Within GGA-PBE, Li$_2$VNbO$_6$ (space group P4/m, No. 83) (remark: doubtful) is found to have an electron effective mass of 0.48 m_e. TiSi$_3$O$_8$ (space group P2/m, No. 10) was studied in GGA-PBE, where its electron effective mass equals 1.09 m_e. α-quartz silica (space group P3$_2$21, No. 154) (-1.2% biaxial strain in the (0001) plane) was studied in PBEsol+D3(BJ), where its electron effective mass equals 0.73 m_e. Measurements on SiO2 (amorphous) find an electron mass of 0.5 m_e (film, tunnelling effective mass, thermally grown thin oxide, Fowler-Nordheim tunnelling). ordered Hf$_{0.5}$Zr$_{0.5}$O$_2$ (space group Pmmn, No. 59) was studied in GGA-PBE, where its electron effective mass equals 0.98 m_e. Within r²SCAN, Al2TaNbO8 (space group Cm) is found to have an electron effective mass of 2.80 m_e. Within DFT-LDA, K$_2$TaVO$_6$ (space group Fm-3m, No. 225) (remark: doubtful) is found to have an electron effective mass of 0.40 m_e. SnTiN$_2$Cl$_2$ (space group Pmm2, No. 25) was studied in WC (remark: doubtful), where its electron effective mass equals 0.76 m_e. CaMgNH (space group I-4m2, No. 119) was studied in mBJ, where its electron effective mass equals 0.58 m_e. Within rev-vdW-DF2, H$_{12}$CuPbN$_2$O$_6$ (space group P-1, No. 2) is found to have an electron effective mass of 0.80 m_e. Mg5ZnS6 (space group Cmmm) was studied in GGA-PBE (remark: doubtful), where its electron effective mass equals 0.40 m_e. NaGaSe$_2$ (space group I4/mcm, No. 140) was studied in GGA-PBEsol, where its electron effective mass equals 0.32 m_e. wurtzite cadmium selenide (space group P6$_3$mc, No. 186) (+1.2% biaxial strain in the (0001) plane) was studied in PBE+D3(BJ), where its electron effective mass equals 0.06 m_e. Experiment gives unstrained CdSe (wurtzite, P63mc) an electron mass of 0.13 m_e (300 K). Sr2AlBiO6 (space group Fm-3m) was studied in GGA-PBEsol (remark: doubtful: the gap is so narrow that the bands may be inverted), where its electron effective mass equals 0.17 m_e. Within DFT-LDA, GeBi$_2$Sb$_2$Te$_7$ (space group P3m1, No. 156) (remark: doubtful: the gap is so narrow that the bands may be inverted) is found to have an electron effective mass of 0.10 m_e. Within GGA-PBE, ZnHfO$_3$ (space group R3c, No. 161) is found to have an electron effective mass of 0.40 m_e. MgS (magnesium sulfide) (space group P6$_3$mc, No. 186) was studied in DFT-LDA, where its electron effective mass equals 0.25 m_e. YScSi$_2$O$_7$ (space group C2/m, No. 12) (C2 order with 67% unlike pairs) was studied in GGA-PBE, where its electron effective mass equals 2.22 m_e. SnSi4C5 (space group P3m1) was studied in GGA-PBE, where its electron effective mass equals 0.42 m_e. KLiTe (space group P4/nmm, No. 129) (+3% biaxial strain in the (001) plane, other dimensions held) was studied in WC, where its electron effective mass equals 0.24 m_e. Within optB86b-vdW, HgZnSiSe2S2 (space group P-4) (+1.5% biaxial strain in the (110) plane) is found to have an electron effective mass of 0.18 m_e. CaCdHg$_6$S$_8$ (space group P-42m, No. 111) (at 2 GPa) was studied in GGA-PBE (remark: doubtful: the gap is so narrow that the bands may be inverted), where its electron effective mass equals 0.05 m_e. Al$_6$P$_5$As (space group P3m1, No. 156) was studied in GGA-PBEsol, where its electron effective mass equals 0.32 m_e. Within PBE+D3(BJ), Ca$_2$PbSnF$_8$ (space group P4mm, No. 99) is found to have an electron effective mass of 0.66 m_e. Within GGA-PBEsol, W3MoO12 (space group I4mm) (at 12 GPa) (remark: doubtful) is found to have an electron effective mass of 0.23 m_e.